Relaxed structures from a DFT study of a free-standing (011) film of 8 cation layers cut from polar orthorhombic (Pca21) ZrO2; polar axis c, with 4 H2O taken up on each face and 1 × (H⁺ taken off on the positive face and H⁺ added on the negative face) per 38 Å² cell

They can include metastable forms, forms that only their symmetry keeps from distorting, and reference structures, such as a clean host or a free molecule. Many lattices were held, and may come from another functional. Learned potentials proposed many of the starting structures, and made any amorphous part.

A film (16 H, 40 O and 16 Zr atoms), relaxed in r2SCAN+rVV10:
72
Lattice="5.2732 0 0 0 7.1749 0 0 0 33.7" pbc="T T F"
H 1.224 3.948 7.002
H 3.462 3.651 7.31
O 4.419 3.733 7.425
H 4.546 5.548 7.552
O 1.57 4.13 7.883
O 4.51 6.432 7.977
H 1.794 5.64 8.061
H 3.027 6.633 8.231
H 3.404 1.563 8.378
O 2.016 6.581 8.39
H 2.734 4.161 9.015
O 3.98 1.617 9.15
Zr 0.005 3.472 9.273
Zr 0.255 0.048 9.543
O 1.302 1.869 9.532
O 3.267 4.181 9.844
O 0.66 5.142 10.255
O 4.009 6.99 11.004
Zr 2.818 1.784 11.085
O 1.409 0.136 11.375
O 4.691 2.671 11.396
Zr 2.446 5.427 11.357
O 1.99 3.35 12.048
O 3.894 5.178 12.848
Zr 5.085 7.09 12.922
O 3.298 1.028 13.146
Zr 0.161 3.565 13.062
O 1.249 5.49 13.15
O 0.655 1.552 13.764
O 4.037 3.381 14.655
Zr 2.803 5.249 14.733
Zr 2.474 1.788 14.84
O 1.396 3.665 14.943
O 4.586 6.428 14.936
O 1.967 6.941 15.493
O 3.871 1.588 16.445
Zr 5.113 3.444 16.528
Zr 0.169 7.166 16.623
O 1.236 1.858 16.735
O 3.324 4.62 16.743
O 0.684 5.15 17.257
O 4.035 6.946 18.208
Zr 2.8 1.664 18.302
Zr 2.461 5.348 18.421
O 1.404 0.045 18.518
O 4.586 2.829 18.559
O 1.941 3.355 19.067
O 3.887 5.161 20.01
Zr 5.107 7.025 20.049
O 3.34 1.008 20.291
Zr 0.14 3.531 20.311
O 1.245 5.432 20.367
O 0.71 1.52 20.83
O 3.931 3.306 21.766
Zr 2.8 5.096 21.823
Zr 2.487 1.77 21.957
O 1.434 3.574 22.148
O 4.511 6.436 22.079
H 5.241 6.577 22.703
O 1.86 6.895 22.693
H 0.458 3.455 23.482
H 2.294 6.976 23.557
O 3.09 1.655 23.95
H 3.952 2.107 24.055
O 3.191 4.955 24.079
H 4.053 4.455 24.223
O 5.214 3.388 24.328
H 2.591 4.478 24.683
H 0.596 3.29 25.048
H 2.478 2.385 25.154
O 2.094 3.061 25.82
H 2.392 2.816 26.698

A film (16 H, 40 O and 16 Zr atoms), relaxed in r2SCAN+rVV10:
72
Lattice="5.2732 0 0 0 7.1749 0 0 0 32.9" pbc="T T F"
H 1.224 3.948 7.005
H 3.458 3.657 7.32
O 4.416 3.738 7.433
H 4.54 5.558 7.56
O 1.569 4.135 7.885
H 1.785 5.654 8.049
O 4.503 6.442 7.986
H 3.017 6.645 8.227
H 3.403 1.572 8.388
O 2.003 6.598 8.371
H 2.734 4.179 9.021
O 3.979 1.626 9.16
Zr 0.006 3.481 9.278
Zr 0.254 0.055 9.549
O 1.301 1.876 9.541
O 3.269 4.198 9.849
O 0.665 5.153 10.256
O 4.01 6.998 11.014
Zr 2.818 1.791 11.094
O 1.41 0.142 11.383
O 4.689 2.684 11.406
Zr 2.447 5.433 11.368
O 1.988 3.358 12.055
O 3.894 5.186 12.862
Zr 5.085 7.098 12.932
Zr 0.161 3.572 13.074
O 3.298 1.037 13.157
O 1.248 5.497 13.162
O 0.657 1.559 13.773
O 4.037 3.388 14.67
Zr 2.804 5.256 14.746
Zr 2.474 1.794 14.855
O 4.585 6.438 14.949
O 1.398 3.671 14.957
O 1.966 6.948 15.507
O 3.868 1.595 16.462
Zr 5.113 3.45 16.544
Zr 0.167 7.173 16.639
O 1.235 1.864 16.75
O 3.326 4.63 16.757
O 0.685 5.158 17.269
O 4.036 6.955 18.23
Zr 2.801 1.671 18.323
Zr 2.458 5.356 18.434
O 1.404 0.053 18.535
O 4.589 2.833 18.575
O 1.944 3.365 19.08
O 3.893 5.163 20.025
Zr 5.106 7.036 20.072
O 3.345 1.021 20.319
Zr 0.144 3.533 20.329
O 1.24 5.436 20.374
O 0.727 1.529 20.841
O 3.942 3.301 21.8
Zr 2.809 5.094 21.821
Zr 2.482 1.784 21.991
O 1.434 3.584 22.149
O 4.492 6.473 22.118
H 0.003 6.56 22.689
O 1.838 6.868 22.653
H 0.534 3.829 23.593
H 2.176 6.93 23.557
O 2.821 1.723 24.051
O 3.102 4.922 24.094
H 4.011 4.55 24.317
H 3.712 1.621 24.41
O 0.264 4.046 24.521
H 2.437 4.324 24.471
H 1.405 1.443 24.871
H 0.23 3.172 24.957
O 0.452 1.399 25.168
H 0.422 0.773 25.895

A film (16 H, 40 O and 16 Zr atoms), relaxed in r2SCAN+rVV10:
72
Lattice="5.2732 0 0 0 7.1749 0 0 0 32.1" pbc="T T F"
H 1.226 3.94 6.981
H 3.463 3.644 7.288
O 4.42 3.726 7.404
H 4.549 5.54 7.527
O 1.572 4.12 7.862
H 1.799 5.629 8.044
O 4.514 6.425 7.95
H 3.032 6.623 8.21
H 3.404 1.554 8.356
O 2.021 6.569 8.375
H 2.734 4.15 8.995
O 3.98 1.608 9.127
Zr 0.006 3.463 9.251
Zr 0.256 0.039 9.52
O 1.303 1.859 9.509
O 3.267 4.17 9.823
O 0.66 5.132 10.232
O 4.009 6.981 10.98
Zr 2.819 1.775 11.063
Zr 2.446 5.419 11.335
O 1.409 0.127 11.352
O 4.693 2.66 11.375
O 1.99 3.341 12.027
O 3.895 5.168 12.826
Zr 5.084 7.083 12.898
Zr 0.162 3.556 13.04
O 3.297 1.019 13.124
O 1.249 5.482 13.128
O 0.656 1.541 13.745
O 4.039 3.37 14.635
Zr 2.804 5.238 14.71
Zr 2.475 1.78 14.822
O 1.396 3.657 14.922
O 4.582 6.423 14.91
O 1.966 6.928 15.475
O 3.863 1.581 16.429
Zr 5.115 3.428 16.509
Zr 0.164 7.167 16.593
O 1.24 1.851 16.709
O 3.33 4.608 16.72
O 0.679 5.144 17.232
O 4.027 6.946 18.184
Zr 2.801 1.651 18.311
Zr 2.455 5.356 18.381
O 1.391 0.054 18.483
O 4.598 2.767 18.547
O 1.946 3.356 19.027
O 3.922 5.137 19.95
Zr 5.112 7.035 20.013
Zr 0.155 3.526 20.28
O 1.262 5.461 20.301
O 3.34 0.93 20.358
O 0.738 1.498 20.828
O 3.92 3.281 21.731
Zr 2.824 5.056 21.734
Zr 2.44 1.82 22.038
O 1.426 3.625 21.993
O 4.65 6.266 22.138
H 0.234 6.009 22.509
O 2.01 6.847 22.689
H 4.43 0.303 23.025
O 4.132 1.156 23.485
H 4.931 1.707 23.549
H 2.244 6.772 23.621
O 1.648 2.202 24.048
O 2.965 4.647 24.026
H 2.535 3.761 24.143
H 3.897 4.527 24.37
H 0.6 3.421 24.61
H 1.984 1.653 24.764
O 0.079 4.176 24.993
H 0.728 4.873 25.119

A film (16 H, 40 O and 16 Zr atoms), relaxed in r2SCAN+rVV10:
72
Lattice="5.2732 0 0 0 7.1749 0 0 0 31.9" pbc="T T F"
H 4.106 3.582 7.022
H 1.304 4.016 6.991
O 2.184 4.404 7.183
H 1.989 5.362 7.261
O 4.92 3.812 7.489
H 4.582 5.439 7.589
O 4.386 6.387 7.834
H 2.158 0.635 7.917
H 3.397 6.493 7.965
O 1.865 6.921 8.167
H 2.772 4.3 8.821
O 4.053 1.603 9.248
Zr 0.228 0.131 9.472
O 1.346 1.953 9.499
Zr 5.213 3.396 9.488
O 3.235 4.294 9.695
O 0.712 5.21 10.039
Zr 2.836 1.722 10.99
O 3.971 6.936 10.999
O 1.346 0.154 11.319
Zr 2.412 5.413 11.298
O 4.586 2.807 11.448
O 1.91 3.369 11.899
O 3.868 5.176 12.851
Zr 5.054 7.086 12.898
O 3.292 1.037 13.124
Zr 0.176 3.592 13.1
O 1.234 5.494 13.12
O 0.658 1.557 13.732
O 4.037 3.379 14.667
Zr 2.806 5.251 14.72
Zr 2.473 1.772 14.825
O 1.41 3.664 14.935
O 4.58 6.439 14.926
O 1.959 6.94 15.478
O 3.861 1.584 16.449
Zr 5.109 3.437 16.535
Zr 0.163 7.169 16.613
O 1.231 1.854 16.727
O 3.331 4.631 16.74
O 0.687 5.153 17.24
O 4.031 6.952 18.212
Zr 2.799 1.659 18.316
Zr 2.451 5.346 18.411
O 1.399 0.049 18.512
O 4.591 2.816 18.559
O 1.946 3.353 19.052
O 3.91 5.155 19.998
Zr 5.109 7.036 20.031
O 3.34 1.014 20.337
Zr 0.147 3.515 20.312
O 1.233 5.413 20.324
O 0.72 1.519 20.833
O 3.942 3.289 21.777
Zr 2.839 5.074 21.777
Zr 2.457 1.785 22.033
O 1.444 3.611 22.137
O 4.622 6.376 22.111
H 0.97 6.653 22.483
O 1.938 6.831 22.569
H 4.366 7.099 22.727
O 3.787 1.29 23.641
H 0.654 4.042 23.601
H 0.007 1.563 23.829
O 1.012 1.623 24.02
O 3.208 4.962 24.075
H 1.248 0.716 24.255
H 3.462 0.658 24.291
H 4.06 4.554 24.372
O 0.456 4.207 24.561
H 2.45 4.603 24.564
H 0.566 3.309 24.909
